Simulation summary

crystal & space group & case & theory & remark & defect formation enthalpy ΔH$_{f}$ [eV] \\
\hline
TiPt$_{3}$SSe$_{7}$ & P3m1 & neutral vacancy on the selenium sublattice (V$_{Se}$) (site 4 of 7), 36-atom cell, μ$_{i}$ = μ$_{i}$(pure element) & MACE-MPA-0 (machine-learned potential) & doubtful: it includes the strain energy of another functional's geometry & 1.3 \\
LuH$_{2}$ & I4/mmm & neutral vacancy on the lutetium sublattice (V$_{Lu}$), -2% biaxial (001) strain, 24-atom supercell, H-rich conditions & LAK & doubtful: it includes the strain energy of another functional's geometry & 0.8 \\
LiB$_{4}$Ge & Pmmm & neutral antisite lithium on the germanium sublattice (Li$_{Ge}$), 24-atom cell, μ$_{i}$ = μ$_{i}$(pure element) & AM05 & doubtful: it includes the strain energy of another functional's geometry & -1.4 \\
ScAl2InO6 & R3 & neutral Al vacancy (site 1 of 2), 40-atom cell, from the pure elements & PBEsol & - & 12.5 \\
SnSi$_{3}$CGe$_{3}$ & Pmm2 & neutral antisite silicon on the tin sublattice (Si$_{Sn}$), 32-atom cell, μ$_{i}$ = μ$_{i}$(pure element) & r2SCAN & - & -0.6 \\
double perovskite Sr$_{2}$MgMoO$_{6}$ & I4/m & neutral antisite magnesium on the molybdenum sublattice (Mg$_{Mo}$), 40-atom cell, μ$_{i}$ = μ$_{i}$(pure element) & LDA & doubtful: it includes the strain energy of another functional's geometry & 8.8 \\
GeBiSb$_{3}$Te$_{7}$ & P3m1 & neutral vacancy on the tellurium sublattice (V$_{Te}$) (site 1 of 7), 36-atom cell, μ$_{i}$ = μ$_{i}$(pure element) & PET-OMat-S (machine-learned potential) & doubtful: it includes the strain energy of another functional's geometry & 1.1 \\
ordered Ge$_{0.25}$Si$_{0.75}$O$_{2}$ & Cmmm & neutral antisite silicon on the germanium sublattice (Si$_{Ge}$), 48-atom cell, μ$_{i}$ = μ$_{i}$(pure element) & SevenNet-0+D3(BJ) (machine-learned potential) & - & -3.1 \\
Hf$_{2}$ZrTiO$_{8}$ & I$\bar{4}$2m & neutral antisite zirconium on the hafnium sublattice (Zr$_{Hf}$), 24-atom cell, μ$_{i}$ = μ$_{i}$(pure element) & r2SCAN & doubtful: it includes the strain energy of another functional's geometry & 0.3 \\
ordered In$_{0.25}$Al$_{0.75}$N & P3m1 & neutral vacancy on the indium sublattice (V$_{In}$) (site 2 of 2), 48-atom cell, μ$_{i}$ = μ$_{i}$(pure element) & PET-OMat-S (machine-learned potential) & - & 4.7 \\
TaNbW$_{5}$Mo & R3m & neutral vacancy on the tungsten sublattice (V$_{W}$) (next to 1 Mo, 1 Nb, 3 Ta and 9 W), 32-atom cell, μ$_{i}$ = μ$_{i}$(pure element) & PBEsol & - & 3.7 \\
SnIrO$_{4}$ & I4$_{1}$md & neutral oxygen self-interstitial (O$_{i}$), 24-atom cell, μ$_{i}$ = μ$_{i}$(pure element) & PBE & doubtful: it includes the strain energy of another functional's geometry & 3.0 \\
FeCoNi & P3m1 & neutral vacancy on the iron sublattice (V$_{Fe}$), 27-atom cell, μ$_{i}$ = μ$_{i}$(pure element) & r2SCAN & doubtful: it includes the strain energy of another functional's geometry & 1.5 \\
gahnite (ZnAl$_{2}$O$_{4}$) & - & neutral antisite aluminum on the zinc sublattice (Al$_{Zn}$), 28-atom cell, μ$_{i}$ = μ$_{i}$(pure element) & SevenNet-l3i5 (machine-learned potential) & - & -0.5 \\
GeSiCSn & Pm & neutral vacancy on the silicon sublattice (V$_{Si}$) (next to 4 Ge), 24-atom cell, μ$_{i}$ = μ$_{i}$(pure element) & SevenNet-l3i5 (machine-learned potential) & - & 0.4 \\
VNiSi & F$\bar{4}$3m & neutral vacancy on the silicon sublattice (v$_{Si}$), 24-atom cell, μ$_{i}$ = μ$_{i}$(pure element) & MACE-MPA-0 (machine-learned potential) & - & 3.5 \\
ordered Mg$_{0.8}$Zn$_{0.2}$O & C2/m & neutral vacancy on the oxygen sublattice (V$_{O}$) (next to 4 Mg and 2 Zn), 30-atom cell, μ$_{i}$ = μ$_{i}$(pure element) & MACE-MPA-0 (machine-learned potential) & - & 5.9 \\
GeSi$_{2}$ & Imm2 & neutral antisite germanium on the silicon sublattice (Ge$_{Si}$) (next to 4 Si), 30-atom cell, Si-rich growth conditions & SCAN & doubtful: it includes the strain energy of another functional's geometry & 0.0 \\
spinel Ge$_{2}$SiN$_{4}$ & - & neutral antisite silicon on the germanium sublattice (Si$_{Ge}$), 28-atom cell, μ$_{i}$ = μ$_{i}$(pure element) & PET-OMat-S (machine-learned potential) & - & -2.4 \\
MgCuSn & F-43m & neutral B interstitial, 24-atom cell, from the pure elements & PBEsol & - & 2.8 \\
RuPdSi$_{4}$ & R$\bar{3}$m & neutral antisite palladium on the ruthenium sublattice (Pd$_{Ru}$), 24-atom cell, μ$_{i}$ = μ$_{i}$(pure element) & PBE & doubtful: it includes the strain energy of another functional's geometry & 0.0 \\
WRu$_{2}$IrO$_{8}$ & Cmmm & neutral vacancy on the oxygen sublattice (V$_{O}$) (next to 2 Ru and 1 W), 24-atom cell, μ$_{i}$ = μ$_{i}$(pure element) & LAK & doubtful: it includes the strain energy of another functional's geometry & 4.4 \\
Cu2GaAlO4 & P2/m & neutral Ga vacancy, 32-atom cell, from the pure elements & MACE-MPA-0+D3(BJ) (machine-learned potential) & - & 5.3 \\
InGaMgO$_{4}$ & R3m & neutral oxygen self-interstitial (O$_{i}$), 28-atom cell, μ$_{i}$ = μ$_{i}$(pure element) & SevenNet-l3i5+D3(BJ) (machine-learned potential) & - & 1.8 \\